## Pt<sub>7</sub>Ni (Fm-3m), [111] axis strained uniaxially by -3%
WC results
density of states within about 0.2 eV of the Fermi level: 1.617 states/eV per atom
spin polarisation near the Fermi level: -25.77 %
largest spin moment on one atom: 0.905 μB

## Ga4NPAs2 (P3m1)
DFT (PBEsol) results
volume: 19.1 Å³ per atom